Computed values

AuCu2AlS4 (space group I-42m)
functional: HSE06 hybrid DFT
N(E) within ~0.4 eV of EF: 0.459 states/eV per atom

HfTi2GeO8 (space group Pmm2), N-for-O substitution (NO) (site 6 of 8), sublattice concentration 1/32
functional: r2SCAN+D3(BJ)
energy of substitution: 4.63 eV

Rh2Ga2Ge(10-10) slab (space group P-3m1), film 3.6 angstroms in thickness
functional: HSE06 hybrid DFT
remark: doubtful: it includes the strain energy of another functional's geometry
surface energy per unit area: 1.59 J m⁻²

SrTiF5 (space group C2/c)
functional: r2SCAN meta-GGA
unit-cell edge length a: 6.800 angstrom
unit cell dimension b: 7.229 angstrom
c-axis lattice parameter: 7.583 angstrom

TiTaRuCo (space group Pmmm), W-for-Ta substitution (WTa), sublattice concentration 1/8
functional: DFT (PBEsol)
N(E) within ~0.4 eV of EF: 0.869 states/eV per atom
degree of spin polarisation around EF: 8.87 %
total magnetic moment per cell: 12.56 Bohr magnetons
largest on-site spin moment: 1.290 Bohr magnetons

Ge2STe (space group Pmc2_1), 2D form, N = 2 layers
functional: HISS
remark: doubtful
CBM depth below vacuum: 3.30 eV

CoPtNiAl3 (space group P4/mmm), Pd substituting for Ni, 1 in 8
functional: MS1
N(E) within ~0.4 eV of EF: 0.409 states/eV per atom

ZrTiPd2Cu2Al2 (space group P-4m2), neutral Cu-on-Ti antisite (CuTi), 32 atoms per supercell
functional: DFT (PBEsol)
N(E) within ~0.4 eV of EF: 0.497 states/eV per atom

Cu2AlGaO4 (space group Imm2)
functional: SevenNet-l3i5 (machine-learned potential)
formation energy: -1.70 eV atom⁻¹

TiRuRhZn, slab model of the (110) surface, ca. 9 Å thick, outermost rhodium exchanged for iridium
functional: DFT (PBEsol)
N(E) within ~0.2 eV of EF: 0.734 states/eV per atom

HfZrAu2Ge4 (space group P4mm)
functional: rev-vdW-DF2
N(E) within ~0.4 eV of EF: 0.440 states/eV per atom

Pb3CdSeTe3(010) slab (space group Amm2), film 13.2 angstroms in thickness
functional: r2SCAN meta-GGA
VBM depth below vacuum: 4.79 eV

CsCl-type NiMn, Co-for-Mn substitution (CoMn), sublattice concentration 1/16
functional: r2SCAN meta-GGA
unit-cell edge length a: 2.911 angstrom
mean dopant-site bond length (CN = 8): 2.516 angstrom
change in average atomic volume: -0.876 %

Pb3SSe2 (space group P-3m1), (11-20) surface, 8.5 Å film
functional: r2SCAN meta-GGA
surface energy per unit area: 0.30 J m⁻²

HfNb2C2 (space group C2/m)
functional: HSE06 hybrid DFT
N(E) within ~0.4 eV of EF: 0.246 states/eV per atom

HfAu5 (space group Cmmm)
functional: SevenNet-l3i5 (machine-learned potential)
V/N: 18.4 Å³/atom

InAlAs2 (space group Amm2), Si-for-As substitution (SiAs) (next to 1 As), sublattice concentration 1/18
functional: r2SCAN meta-GGA
N(E) within ~0.4 eV of EF: 0.281 states/eV per atom

Sc6GeS5 (space group C2/m)
functional: HSE06 hybrid DFT
remark: doubtful: it includes the strain energy of another functional's geometry
formation energy: -1.88 eV atom⁻¹

LaN2(010) slab (space group C2/c), film 6.1 angstroms in thickness
functional: r2SCAN meta-GGA
calculated bandgap energy: 0.00 eV

Ti8GaC4 (space group C2/m), Mn-for-Ti substitution (MnTi) (site 2 of 2), sublattice concentration 1/16
functional: DFT (PBEsol)
remark: doubtful: it relaxed to a cell whose proportions differ from the given one's by over 8%
N(E) within ~0.4 eV of EF: 0.623 states/eV per atom

Ga3Al4As7 (space group Imm2), Te substituting for As (site 2 of 4), 1 in 14
functional: r2SCAN meta-GGA
unit-cell edge length a: 4.078 angstrom
unit cell dimension b: 28.25 angstrom
c-axis lattice parameter: 5.684 angstrom
mean dopant-site bond length (CN = 4): 2.693 angstrom
change in average atomic volume: 2.444 %

AgCu2Al(100) slab (space group Pmmn), film 4.3 angstroms in thickness
functional: r2SCAN+rVV10
N(E) within ~0.2 eV of EF: 0.451 states/eV per atom

Rh4Ni (space group I4/mmm)
functional: HSE12s
calculated bandgap energy: 0.00 eV

BaPdSn3 (space group I4mm), neutral interstitial Pd (Pd_i), 25 atoms per supercell
functional: DFT (PBEsol)
N(E) within ~0.4 eV of EF: 0.327 states/eV per atom